vdW-DF3-opt2 predicts that Ni2AuIn (P4/mmm) has a cell volume per atom of 14.4 Å³/atom.